Calculated properties

According to LAK on r²SCAN geometries, an O atom (bonded to 1 In and 3 Zn at 2.01 to 2.12 Å) in amorphous indium gallium zinc oxide with an atomic ratio of In:Ga:Zn = 1:1:4 (pristine, quenched model 2) (remark: such values missed their lab check; a learned potential made the glass) has a ¹⁷O NMR quadrupolar coupling parameter C_Q of 2.76 MHz.
According to r²SCAN, an O atom (bonded to 3 Ga; 2.49 Å from the defect) at an O vacancy holding one H (charge +1; as H on metal; the missing O was bonded to 4 Ga; nearest metals Ga at 1.8 Å, Ga at 2.0 Å, Ga at 2.2 Å, Ga at 2.2 Å and Ga at 3.3 Å) in amorphous ternary oxide containing indium and gallium in a mole ratio of 1 to 2 (remark: such values missed their lab check; a learned potential made the glass) has a ¹⁷O NMR quadrupolar coupling parameter C_Q of 6.29 MHz and an electric field gradient asymmetry parameter of 0.06.